DFT results

With r²SCAN, we obtain for the (103) surface of MgFeIr (#74) a work function of 4.11 eV. Calculations on Ag5Sb (#65) with r2SCAN+rVV10 yield a shear modulus of 26 GPa and a Young's modulus of 73 GPa. Calculations on Tl2BaSe2 (#166) with HSE06 yield a calculated band gap of 2.04 eV. With GGA-PBEsol, we obtain for coloradoite (HgTe) a net magnetic moment of 0.00 μB/atom. With r²SCAN, we obtain for K3SbS3 (#198) a shear modulus of 10 GPa and a Young's modulus of 24 GPa. Calculations on Zn3BeS4 (R3m) with r2SCAN+rVV10 yield a formation energy of -1.01 eV/atom. With r2SCAN+rVV10, we obtain for Al2SeO6 (#58) a density of 4.53 g/cm³, an energy above competing phases of 20 meV/atom and a cohesive energy of 5.18 eV/atom. With GGA-PBEsol, we obtain for LaVGe3 (#194) a net magnetic moment of 0.00 μB/atom. With r2SCAN+rVV10, we obtain for Cs2Sr2(CO3)3 (#199) a formation energy of -2.30 eV/atom. Calculations on a neutral vacant O site in Tl6Si2O7 (#147) with r2SCAN+rVV10 yield a change of the net moment by a vacancy of 0.00 μB. Calculations on CaBeO2 (#19) (ion: H, by: interstitial, directions: 1) with r2SCAN (on a learned potential's structures, which DFT didn't relax again where its forces were small, with any size correction from that potential's own relaxations) yield a migration barrier for interstitial H along the easiest path of 0.391 eV. With r²SCAN, we obtain for the (100) surface of Ti6In2O (#12) a work function of 4.31 eV.